formula; symmetry; system; theory; remark; result
Fe2SeTe; P4mm, no. 99; -; rev-vdW-DF2; -; average volume per atom 19.4 Å3/atom
GaAlSb2; R3m; (11-20) surface, 8.7 Å film; PBE+D3(BJ); doubtful: it includes the strain energy of another functional's geometry; specific surface energy 0.73 J/m2
Mn3Cu2AuSn2 intermetallic; Pm, no. 6; -; MACE-MPA-0 (machine-learned potential); -; bulk modulus B0 79 GPa
BrIO6Rb2; R3m, no. 160; neutral oxygen self-interstitial, 30-atom cell; r2SCAN; -; maximum displacement of a host atom from its unrelaxed position 0.746 Å